At the HSE06 level, trigonal Hf1 S6 Sn1 W1 [No. 156] (remark: doubtful: it includes the strain energy of another functional's geometry) shows a ΔH$_f$ of -0.79 eV/atom.

According to PBEsol, orthorhombic Bi1 Ca2 O6 Ta1 [No. 38] has a ΔH$_f$ of -2.50 eV/atom.

At the PET-MAD-S 1.6 (machine-learned potential) level, monoclinic Hf1 S3 Se1 Ta1 [No. 8] (remark: doubtful: it includes the strain energy of another functional's geometry) shows a ΔH$_f$ of -1.41 eV/atom.

At the AM05 level, Hf6PdGa2 [P-62m] shows a ΔH$_f$ of -0.44 eV/atom.

According to vdW-DF-C09, trigonal Au5 Bi1 Cu4 [No. 156] (remark: doubtful: it includes the strain energy of another functional's geometry) has a ΔH$_f$ of 0.13 eV/atom.

At the PET-OMat-S (machine-learned potential) level, tetragonal Cd3 Hf5 [No. 123] shows a ΔH$_f$ of -0.06 eV/atom.

According to PBEsol, Ni5Cu2Al7 [Cmmm] has a ΔH$_f$ of -0.54 eV/atom.

According to PBEsol, tetragonal Co3 Ge2 [No. 123] has a ΔH$_f$ of -0.07 eV/atom.

At the r²SCAN level, Rb2InBiBr6 [R3] shows a ΔH$_f$ of -1.42 eV/atom.

According to r²SCAN, RbTlCu4Cl4I2 [Pm] has a ΔH$_f$ of -0.89 eV/atom.

Measurements on O1 Tl2 (R-3m) find a formation enthalpy of -0.6174 eV/atom (298 K). At the vdW-DF-cx level, rhombohedral O1 Tl2 [No. 166] (remark: doubtful: it includes the strain energy of another functional's geometry) shows a ΔH$_f$ of -0.66 eV/atom.

According to MACE-MPA-0 (machine-learned potential), hexagonal Fe1 Nb6 Sb2 [No. 189] has a ΔH$_f$ of -0.13 eV/atom.

According to HSE06, tetragonal Mn1 Pb4 Rh2 [No. 123] (remark: not the ground state) has a ΔH$_f$ of -0.05 eV/atom.

According to SevenNet-0 (machine-learned potential), tetragonal Se4 Si1 Zn2 [No. 122] has a ΔH$_f$ of -0.49 eV/atom.

According to PET-OMat-S (machine-learned potential), orthorhombic Ba1 Ge3 S4 [No. 65] has a ΔH$_f$ of -0.56 eV/atom.

Measurements on O3 W1 (P21/c) find a formation enthalpy of -2.168 eV/atom (298 K, summed from stepwise oxidation enthalpies). At the r²SCAN level, tetragonal O3 W1 [No. 113] (remark: doubtful: it includes the strain energy of another functional's geometry) shows a ΔH$_f$ of -2.31 eV/atom.